Calculated properties

formula, symmetry, case, theory, remark, result
La₂YAlO₆, P4/mmm, -, DFT (PBE), -, electron effective mass m* 0.66 mₑ
TiRu₃Al₂, P3̄m1, -, DFT-LDA, -, electronic density of states near the Fermi level (within about 0.2 eV) 0.619 states/eV per atom
SnMoTe₄, P2/m, -, r2SCAN+rVV10, -, electronic density of states near the Fermi level (within about 0.2 eV) 0.601 states/eV per atom
TaWC, P3m1, -, DFT (PBE), -, average volume per atom 13 Å^3/atom
Sn₄SSeTe₂, P2/m, biaxially strained by -3% in the (001) plane, DFT (PBE), -, a-axis lattice constant 7.299 Å; b-axis length 4.231 Å; c 7.754 Å; theoretical density 6.150 g/cm³; mean nearest-neighbor separation 2.998 Å; d_min(Sn–first shell) 2.939 Å
GeSi₂, C2/m, biaxially strained by -1.5% in the (001) plane, GFN1-xTB (tight binding), without LO-TO splitting, maximum zone-center phonon frequency (no LO-TO splitting) 454 cm-1
MnCoNi2, Pmmm, -, MEAM (force field), -, average volume per atom 11 Å^3/atom
AgPbAs, P42/mmc, -, SevenNet-0 (machine-learned potential), -, average volume per atom 30 Å^3/atom